First-principles data

Calculations on orthorhombic ordered Mg0.25Cd0.75Sb2 (No. 21) (temperature: 600, bands: hse06, carriers: holes, doping: 19) with AMSET without the carriers' screening of phonons (r²SCAN's bands fitted to HSE06's, with spin-orbit coupling) yield a polar optical phonon scattering rate of holes in the pure crystal at 600 K of 75.5 per ps and a S (AMSET, p = 10¹⁹ cm⁻³, T = 600 K) of 434 μV/K.